DFT results

rock-salt InSb (space group Fm-3m), +1% uniaxial strain along [111] by DFT (PBEsol) -> lowest ω_opt(Γ) (< 0 if imaginary) 108.6 cm^-1
Na2CoGaO4 (space group C2/m), +2.4% uniaxial strain along [010] by PET-OMat-S+D3(BJ) (machine-learned potential) -> lowest ω_opt(Γ) (< 0 if imaginary) 176.9 cm^-1
TiN, +3% biaxial strain in the (110) plane, other dimensions held by PET-OMAD-S (machine-learned potential) -> lowest ω_opt(Γ) (< 0 if imaginary) 450.4 cm^-1
Pt2Al3 (space group P-3m1), -0.8% biaxial strain in the (0001) plane by DFT (PBEsol) -> lowest ω_opt(Γ) (< 0 if imaginary) 113.2 cm^-1